Simulation summary

[DFT (PBEsol)] Co2Pt2GeSi3 in Pm: mean density of states in a window of roughly ±0.2 eV centred on EF = 0.246 states/eV per atom
[DFT (PBE)] Li3Sb (lithium antimonide) in P4/mmm: mean density of states in a window of roughly ±0.2 eV centred on EF = 0.456 states/eV per atom, average Fermi velocity = 5.584 10⁵ m/s
[DFT (PBE)] CuGeP2 in I-42d, on the lattice of CuSnP2: mean density of states in a window of roughly ±0.2 eV centred on EF = 0.586 states/eV per atom
[DFT (PBEsol)] LuMnCo in Imma (remark: not the ground state): mean density of states in a window of roughly ±0.2 eV centred on EF = 0.965 states/eV per atom, near-EF spin polarization = 4.49 %, maximum spin magnetic moment on a single atom = 0.986 Bohr magnetons